Simulation summary

crystal & symmetry & theory & remark & mean atomic volume [Å³ per atom] \\
\hline
Gd3HfO & P-4m2 & r2SCAN meta-GGA & - & 23.3 \\
SnIn$_2$ & Fm$\bar{3}$m, no. 225 & r2SCAN meta-GGA & - & 30.8 \\
GaLiK$_2$F$_6$ & Fm$\bar{3}$m, no. 225 & vdW-DF3-opt2 & - & 12.6 \\
Pd6CoAl2 & Fmmm & HSE06 hybrid DFT & not the ground state & 14.4 \\